- Ca2BrCl7 in P1: r2SCAN meta-GGA harmonic average of the effective mass of holes over crystal directions 2.087 m_e, maximum zone-centre phonon frequency ω_max of the modelled cell 382.4 cm-1, excess enthalpy over a mechanical mixture of P-1 CaCl4 and P-1 CaBr4 14.22 meV/atom
- LaCuSnS3 in P21/m: r2SCAN meta-GGA (remark: doubtful: it relaxed to a cell whose proportions differ from the given one's by over 8%) harmonic average of the effective mass of holes over crystal directions 0.786 m_e, Hill-averaged shear modulus GH 16.35 GPa, isotropic Young's modulus in the Voigt–Reuss–Hill (VRH) scheme 42.56 GPa, νH 0.302, speed of sound (longitudinal, polycrystalline) 3.514 km s⁻¹
- magnesium yttrium selenide MgY4Se7 in Cm: r2SCAN meta-GGA harmonic average of the effective mass of holes over crystal directions 0.523 m_e, Hill-averaged shear modulus GH 31.25 GPa, isotropic Young's modulus in the Voigt–Reuss–Hill (VRH) scheme 80.86 GPa, νH 0.294, speed of sound (longitudinal, polycrystalline) 4.572 km s⁻¹, vt (polycrystal) 2.471 km s⁻¹
- Rb2HfBrI5 in I4mm: r2SCAN+SOC harmonic average of the effective mass of holes over crystal directions 0.711 m_e
- LaAcCs2TeS3 in Pm: SCAN+rVV10 harmonic average of the effective mass of holes over crystal directions 0.675 m_e
- GaAg2BSe2S2 in C2: HSE06 hybrid DFT harmonic average of the effective mass of holes over crystal directions 0.742 m_e, maximum zone-centre phonon frequency ω_max of the modelled cell 648.2 cm-1, excess enthalpy over a mechanical mixture of I-4 Ag2GaBS4 and I-4 Ag2GaBSe4 2.856 meV/atom
- Sr2GaNbO6 in I4/m: DFT-LDA (remark: doubtful) harmonic average of the effective mass of holes over crystal directions 1.639 m_e
- tin zirconium lead oxide SnZrPb2O7 in C2: mTASK harmonic average of the effective mass of holes over crystal directions 2.203 m_e
- Cs2HfCl4Br2 in C2/m: AM05 (remark: doubtful) harmonic average of the effective mass of holes over crystal directions 2.848 m_e
- potassium beryllium nitride KBeN in Cmce: MGGAC (remark: doubtful) harmonic average of the effective mass of holes over crystal directions 1.392 m_e
- HfSeH2 in R3m: TM harmonic average of the effective mass of holes over crystal directions 0.493 m_e
- AgCaSI in R-3m: DFT-LDA harmonic average of the effective mass of holes over crystal directions 0.964 m_e
- Sr2CN2F2 in P-3m1: DFT (PBEsol) (remark: doubtful) harmonic average of the effective mass of holes over crystal directions 5.954 m_e
- CaFeOS in Cmc21: r2SCAN+rVV10 (remark: doubtful) harmonic average of the effective mass of holes over crystal directions 3.747 m_e
- potassium niobium telluride KNbTe2 in P63/mmc: DFT (PBEsol) harmonic average of the effective mass of holes over crystal directions 0.691 m_e, Hill-averaged shear modulus GH 30.95 GPa, isotropic Young's modulus in the Voigt–Reuss–Hill (VRH) scheme 76.42 GPa, stiffness matrix element C11 87.45 GPa, stiffness matrix element C12 27.80 GPa
- barium silver gold fluoride BaAgAuF6 in C2: vdW-DF3-opt1 (remark: doubtful: the gap is so narrow that the bands may be inverted) harmonic average of the effective mass of holes over crystal directions 1.454 m_e
- ZnMg5S2Se2Te2 in P1: r2SCAN meta-GGA harmonic average of the effective mass of holes over crystal directions 0.689 m_e, maximum zone-centre phonon frequency ω_max of the modelled cell 336.7 cm-1, excess enthalpy over a mechanical mixture of Cm Zn3SSeTe and Cm Mg3SSeTe 15.74 meV/atom
- BaSrLuBiO6 in F-43m: r2SCAN meta-GGA (remark: doubtful) harmonic average of the effective mass of holes over crystal directions 0.910 m_e
- AlGaMgSeS2Te in P1: N12 (remark: doubtful) harmonic average of the effective mass of holes over crystal directions 1.023 m_e
- LiNbOsSi in F-43m: mBEEF harmonic average of the effective mass of holes over crystal directions 0.470 m_e
- magnesium mercury oxide Mg3HgO4 in P3m1: vdW-DF3-opt1 (remark: doubtful: the gap is so narrow that the bands may be inverted) harmonic average of the effective mass of holes over crystal directions 0.681 m_e
- silver lithium rhodium hydride Ag2LiRhH6 in P-3m1: DFT (PBEsol) harmonic average of the effective mass of holes over crystal directions 0.486 m_e, Hill-averaged shear modulus GH 8.60 GPa, isotropic Young's modulus in the Voigt–Reuss–Hill (VRH) scheme 24.16 GPa, stiffness matrix element C11 82.79 GPa, stiffness matrix element C12 70.99 GPa, stiffness matrix element C13 10.17 GPa
- MgAlNS in P4/mmm: WC (remark: doubtful: the gap is so narrow that the bands may be inverted) harmonic average of the effective mass of holes over crystal directions 0.180 m_e
- mercury nitride HgN2 in C2/m: r2SCAN meta-GGA harmonic average of the effective mass of holes over crystal directions 0.463 m_e
- PtPdSrBaH8 in Cm: MS1 (remark: doubtful) harmonic average of the effective mass of holes over crystal directions 1.466 m_e
- Ra2YSbO6 in Fm-3m: HSE06 hybrid DFT (remark: doubtful) harmonic average of the effective mass of holes over crystal directions 1.457 m_e
- Pb2Cs2I2Cl3Br in Amm2: DFT (PBEsol) harmonic average of the effective mass of holes over crystal directions 0.205 m_e, Hill-averaged shear modulus GH 8.52 GPa, isotropic Young's modulus in the Voigt–Reuss–Hill (VRH) scheme 22.24 GPa, maximum zone-centre phonon frequency ω_max of the modelled cell 217.5 cm-1, νH 0.306, speed of sound (longitudinal, polycrystalline) 2.514 km s⁻¹
- intermetallic Li4BaBi2 in R-3m: MVS harmonic average of the effective mass of holes over crystal directions 0.344 m_e
- potassium gallium bromide KGaBr3 in C2/m: r2SCAN meta-GGA harmonic average of the effective mass of holes over crystal directions 1.732 m_e
- Ba3NAs in P63/mmc: optPBE-vdW harmonic average of the effective mass of holes over crystal directions 0.267 m_e
- Pb3Sn2S2Te3 in Cm: BEEF-vdW harmonic average of the effective mass of holes over crystal directions 0.186 m_e
- Na2GeSeTe in P21/m: r2SCAN meta-GGA (remark: doubtful) harmonic average of the effective mass of holes over crystal directions 0.345 m_e